Computed values

PdAuCu2 (R3m) | GGA-PBEsol | elastic constant C13 129.8 GPa | elastic constant C33 266.3 GPa | elastic constant C44 48.96 GPa | Poisson's ratio (Hill average) 0.368 | longitudinal speed of sound in a polycrystal 4.359 km/s | transverse speed of sound in a polycrystal 1.994 km/s
Ru2Pt (I4/mmm) | HSE03+SOC | density of states within about 0.2 eV of the Fermi level 0.723 states/eV per atom | mean Fermi velocity 6.184 10⁵ m/s
Pt2Ti (Cmcm) | r²SCAN | bulk modulus 219 GPa
Mg2O4Zr (Pbam) | r²SCAN | volume 11.5 Å³/atom